DFT results

formula; system; theory; remark; result
P21/c Hf0.5Zr0.5O2 co-doped with 6.25% La and 6.25% Gd on the cation sublattice, charge-compensated by vacancies on 3.12% of O sites; fully relaxed Hf14Zr14La2Gd2O62 supercell, one special quasi-random structure; r2SCAN+rVV10; -; "mean static relative permittivity at constant strain 19.6; lowest principal static κ at fixed strain 16.6; middle principal static relative permittivity at fixed strain 20.6; largest principal low-frequency dielectric constant, clamped (fixed strain) 21.5"
HfO2 in the tetragonal P42/nmc structure with Ba replacing 6.25% of the cations, charge-balanced by vacancies on 3.12% of the O sites; epitaxial constraint: polar phase (001), biaxial strain -2%, orientation of lowest energy for this phase, 1 SQS, Hf30Ba2O62; DFT (r2SCAN); "the same calculation in r2SCAN+rVV10 missed its lab check; the tetragonal cell is distorted, and is tetragonal only on average"; "mean static relative permittivity at constant strain 26.1; out-of-plane static dielectric constant at fixed strain, with the fourfold axis along the film normal 22.3; lowest principal static κ at fixed strain 21.8; middle principal static relative permittivity at fixed strain 28.1; largest principal low-frequency dielectric constant, clamped (fixed strain) 28.4"